Calculated properties

Al4PAs2Sb (R3m), +1% uniaxial strain along [0001]; GGA-PBEsol (remark: without LO-TO splitting); ω_max(Γ): 417 cm⁻¹
rhombohedral ordered Sc0.5Ga0.5N (R-3m), +1.6% uniaxial strain along [11-20]; HSE; calculated lowest direct bandgap: 4.061 eV